Calculated properties

Calculations on NbTiPb$_{2}$O$_{6}$ (space group P4/mmm, No. 123) with MACE-MPA-0 (machine-learned potential) yield a lowest optical-branch frequency at the BZ center (negative for an imaginary mode) of -71.94 cm^-1.
Calculations on SnCs$_{4}$GeCl$_{12}$ (space group R$\bar{3}$m, No. 166) with PET-OMat-S (machine-learned potential) yield a formation energy of -1.66 eV atom⁻¹.
Calculations on ScGa3N4 (space group P-6m2) (at 3 GPa) with LDA yield an atomic volume of 11.2 Å^3/atom.
Calculations on Cd6TeS3Se2 (space group Cm) (-0.5% biaxial strain in the (001) plane) with GGA-PBE yield a computed E$_{gap}$ of 0.43 eV.